When HfN5Y4(110) surface (space group I4/m) (t_film = 21.3 Å) is calculated with DFT (PBEsol), the density of states within about 0.2 eV of the Fermi level is 0.162 states/eV per atom. When a thin film exposing the (10-10) face of AuMg3Pd2Sc3 (slab thickness of about 12 Å, indexed in the ordered cell, Mg atoms nearest the surface replaced with Cd) is calculated with hybrid DFT (HSE06), the density of states within about 0.2 eV of the Fermi level is 0.707 states/eV per atom. When the (001) surface of rock-salt ScAs (space group Fm-3m) (8.1 Å film) is calculated with hybrid DFT (HSE06), the density of states within about 0.2 eV of the Fermi level is 0.051 states/eV per atom. When Sc4NiCu2Ga (space group R-3m) is calculated with r²SCAN+rVV10, the density of states within about 0.2 eV of the Fermi level is 0.660 states/eV per atom. We ran DFT (r2SCAN) on N3Ti2Zr2(001) surface (space group C2/m) (t_film = 5.1 Å) and found that its density of states within about 0.2 eV of the Fermi level is 0.828 states/eV per atom. We ran optB88-vdW on AuCu2Zn(100) surface (space group I-4m2) (t_film = 7.5 Å) and found that its density of states within about 0.2 eV of the Fermi level is 0.297 states/eV per atom. We ran r²SCAN-L on TiAlV2C4 (space group C2/m) and found that its density of states within about 0.2 eV of the Fermi level is 0.315 states/eV per atom. We ran DFT (LDA) on the (100) surface of Ir2Si (space group Pnma) (10.5 Å film) and found that its density of states within about 0.2 eV of the Fermi level is 0.713 states/eV per atom.